DFT results

Calculations on FeY₅Sb₃ [P6₃/mcm] with DFT (r2SCAN) yield a density of 6.25 g/cm³, an energy above competing phases of 155 meV/atom, a cohesive energy of 4.47 eV/atom and a states at Fermi level of 0.58 per eV per atom.
Calculations on Pd2CuCd [Fm-3m] with DFT (r2SCAN) yield a density of 10.69 g/cm³, a cohesive energy of 3.58 eV/atom and a states at Fermi level of 0.188 per eV per atom.